Within HSE06 hybrid DFT, Sc on Hf's site next to a vacancy of O in HfZrO4 (space group Pc) (on the O site with 2 Hf + 1 Zr neighbours at a mean 2.11 Å, net spin 0 μB at charge +1 and 1 μB at charge 0) (remark: from an extrapolated curve; such barriers missed their lab check, and real ones can be far lower) is found to have a classical barrier for electron capture at charge state +1 (configuration-coordinate diagram) of 0.06 eV.
The lanthanum-titanium pair (La_Zr–Ti_Zr) in monoclinic ZrO2 (space group P2_1/c) (charge 0, spin 1/2, about C1 symmetry, nucleus: Zr with 7 O at 2.02 to 2.36 Å, 2.18 Å from the atom with the most spin) was studied in PBEsol on HSE06 geometries (remark: a lower, rearranged state exists; the isotropic part lacks core polarization), where its anisotropic component (A∥ − A_iso)/2 of the ⁹¹Zr hyperfine tensor equals -0.49 MHz.
Within DLPNO-CCSD(T)/CBS//B3LYP-D4 plus ωB97M-V/SMD solvation, the aqueous cleavage of the Si-N bond of Si(NH2)2(OH)-NHSiH3 (a cluster model of silicon nitride) by HF2⁻ (no further explicit waters, etchant at 1 mol/L, associative path) (remark: this method missed its lab check; probably overstates the barrier, as another protonated group would leave first; with so few waters the barrier may be far off; ωB97M-V's Si-N barriers are far below those from measured etch rates) is found to have a Gibbs free energy of activation ΔG‡ at 25 °C for the greatest climb from the reactants or any previously reached minimum of 69.1 kJ mol⁻¹ and a per-bond log10 TST rate (rate in s⁻¹) for 1 M etchant at T = 25 °C of 0.7.
wurtzite-structure AlN containing 16.7 at.% zinc and 16.7 at.% silicon relative to total cations (+2% biaxially strained (0001) film, disorder represented by a single Al32Zn8Si8N48 SQS, concerted polarization flip through the flat-layered hexagonal structure) was studied in r²SCAN+rVV10, where its transition-state cell volume normalized per cation site equals 19.10 Å³, its axial ratio c/a at the transition state equals 1.398 and its theoretical band-gap energy (at the transition state) equals 2.87 eV.
A Zn atom (bonded to 4 O; 2.38 Å from the defect) at interstitial H (charge +1; as a hydroxyl; nearest metals Zn at 2.4 Å, Ga at 2.5 Å, Ga at 2.5 Å, In at 2.7 Å and In at 2.8 Å) in amorphous mixed oxide of indium, gallium and zinc in the atomic proportions 1:4:1 was studied in HSE06 on r²SCAN geometries (remark: such values missed their lab check; a learned potential made the glass), where its C_Q(⁶⁷Zn) equals -15.4 MHz.
a free-standing rutile (P42/mnm) TiO2(110) slab with 6 cation layers (2x1 cell, bare film, Lu-doped at 2 Ti sites with 1 O vacancy, cell area 38 Å², dopants in the 2nd cation layer) was studied in one-shot HSE06 on r²SCAN+rVV10 orbitals and geometries (remark: not checked against measurements), where its solution energy (taking up bixbyite Lu2O3 and giving off rutile TiO2) equals 0.627 eV per Lu.
The etch step *GaCl2 + HCl(g) → *GaCl2-Cl + H (on 1 P), where Cl is shared with Ga (HCl splitting its H-Cl bond; once the site has reacted with 2 HCl) on clean GaP(110) (simulation cell with a 1.25 nm² cross-section parallel to the surface) was studied in transition-state theory on rev-vdW-DF2//r²SCAN+rVV10 (remark: not checked against measurements), where its log10 r (r in s⁻¹ per free site) from the gas phase at 1 Torr, 250 °C equals 4.6, its log10 r (r in s⁻¹ per free site) from the gas phase at 1 Torr, 600 °C equals 3.9, its log10 of the first-order rate constant in s⁻¹ for barrier crossing from an intermediate at 25 °C equals -6.7, its log10 of the first-order rate constant in s⁻¹ for barrier crossing from an intermediate at 250 °C equals 1.7 and its log10 of the first-order rate constant in s⁻¹ for barrier crossing from an intermediate at 600 °C equals 6.1.
The reaction Si-H* + AlMeCl2 → Si-AlCl2* + CH4 (ligand exchange on a hydrogen-ended surface) on H:Si(100)-2×1 with both atoms of every dimer singly terminated (calculated in a cell of 1.18 square nanometers) was studied in r²SCAN+rVV10 (remark: its k-points omit Γ, so the gap may be too wide), where its theoretical thin-slab band gap with surface states for the starting surface equals 1.69 eV, its theoretical transition-state bandgap of the thin slab with surface states included equals 1.70 eV and its theoretical E_gap (thin slab, incl. surface states, after reaction, any gas product removed) equals 1.70 eV.
The carbon-niobium pair (C_O–Nb_Hf) in monoclinic HfO2 (charge 0, spin 1/2, on the O site with 4 Hf at a mean 2.20 Å, about C1 symmetry, nucleus: Nb with 6 O at 1.95 to 2.30 Å and 1 C at 2.00 Å, part of the defect, 2.0 Å from the atom with the most spin) was studied in HSE06 hybrid DFT (remark: not checked against measurements; this charge is never the stable one), where its ⁹³Nb quadrupolar coupling constant (C_Q) equals 99.6 MHz and its EFG asymmetry (V_xx − V_yy)/V_zz equals 0.67.
Within r²SCAN+rVV10, the band of the O-H stretch of OH bonded to Si (one mode per cell) at the reacting site before the step Hf-O-H* + TiCl4 → Hf-O-TiCl3* + HCl (earlier: HfCl4 binds at O-H and loses Cl as HCl, then H2O replaces the grafted group's Cl with OH, releasing HCl (three times)) on low-cristobalite SiO2(101) (single-silanol coverage: 4.9 nm⁻²) (cell covering 1.6 square nanometres) is found to have a bond length averaged over the stretching bonds of 0.963 angstrom and a longitudinal interatomic force constant (Cartesian IFC) of the bond of 49.3 eV/Å².
An added C atom (bonded to 5 Ti at 2.08 to 2.17 Å; in the electrode's outer plane) at C on N's site (in the electrode's outer plane) in a stack of TiN(001)/monoclinic ZrO2(010)/TiN(001) capacitor with excess oxygen (5.5 atoms/nm²) was studied in PBEsol ΔSCF on r²SCAN geometries (remark: atoms' shifts narrowly missed their lab check; one small model of the interface; the oxide's binding energies are probably too high), where its Fermi-level-referenced C 1s binding energy (calibrated with one measured line) equals 282.16 eV.
An O atom (bonded to 1 In, 2 Ga and 1 Zn at 1.86 to 2.35 Å) in amorphous mixed oxide of indium, gallium and zinc in the atomic proportions 1:2:1 (defect-free quenched configuration #8) was studied in LAK on r²SCAN geometries (remark: such values missed their lab check; a learned potential made the glass), where its electric quadrupole coupling constant C_Q of the O-17 nucleus equals 1.91 MHz.